Task: estimate the HSE result for a (110) slab of Hf3Zr2CN4 in I4/mmm (slab thickness = 4.5 Å).
Answer: electron work function 2.68 eV

Q: What does HSE12s give for a (100) slab of Na2Fe2OSe2 in I4/mmm (slab thickness = 6.0 Å) (remark: doubtful)?
A: The electron work function is 3.61 eV.

Q: What does r²SCAN give for a (10-10) slab of intermetallic Ca2RhIn3 in P63/mmc (slab thickness = 5.1 Å)?
A: The electron work function is 3.09 eV.

Task: estimate the GGA-PBEsol result for the (100) surface of ZrTiSn in I4/mmm (5.9 Å film).
Answer: electron work function 4.04 eV

Task: estimate the HSE12s result for the (010) surface of Y6N5F in C2/m (10.3 Å film).
Answer: electron work function 3.05 eV

Task: estimate the DFT-LDA result for a 2D form of vanadium tin platinum selenide VSnPtSe6 in Cm (2 layers thick).
Answer: electron work function 5.60 eV

Task: estimate the GGA-PBEsol result for a (110) slab of intermetallic WFe5Al4 in P4/mmm (slab thickness = 8.1 Å).
Answer: electron work function 4.76 eV

Task: estimate the r²SCAN result for a (110) slab of intermetallic RuPtNiAl3 in P4mm (slab thickness = 4.3 Å).
Answer: electron work function 4.88 eV

Q: What does DFT-LDA give for the (101) surface of HfTi2Zn3 in P4/mmm (12.0 Å film)?
A: The electron work function is 4.10 eV.

Q: What does r2SCAN+D3(BJ) give for a (10-10) slab of yttrium palladium zinc germanide Y3PdZn3Ge2 in P-62m (slab thickness = 17.8 Å)?
A: The electron work function is 3.02 eV.

Task: estimate the GGA-PBEsol result for a (110) slab of intermetallic V2MoFe in Fm-3m (slab thickness = 8.3 Å).
Answer: electron work function 4.79 eV

Q: What does GGA-PBEsol give for the (110) surface of Co5Si in P4/mmm (9.1 Å film)?
A: The electron work function is 4.84 eV.

Q: What does r2SCAN+SOC give for a (100) slab of intermetallic HfAu4Ga in Cmmm (slab thickness = 9.8 Å)?
A: The electron work function is 4.93 eV.

Task: estimate the rMS-RPBEl result for a thin film exposing the (10-10) face of lanthanum cobalt aluminum silicide La3CoAl3Si2 (thickness ≈ 12 Å, indices referred to the ordered cell, Sc substituted for the outermost La).
Answer: electron work function 3.65 eV

Task: estimate the r²SCAN result for the (100) surface of NbW in P4/nmm (11.3 Å film).
Answer: electron work function 4.61 eV

Task: estimate the HSE result for a (001) slab of nickel selenide NiSe2 in I41/amd (slab thickness = 9.7 Å).
Answer: electron work function 5.18 eV